Simulation summary

We ran r²SCAN on CaIn<sub>7</sub> (Fm-3m, cubic) and found that its relative spread of the superconducting gap over the Fermi surface (r2SCAN, with any SOC correction) is 26 %, its clean-limit London penetration depth (r2SCAN, with any spin-orbit correction) is 38 nm, its ξ<sub>clean</sub> (r²SCAN, incl. spin-orbit coupling correction, if any) is 124 nm, its product λ⟨ω²⟩ of EPC constant and mean square phonon frequency in r2SCAN, with any SOC correction is 73 meV² and its logarithmic average phonon frequency ω<sub>log</sub> in r2SCAN, including any spin-orbit correction is 5.9 meV.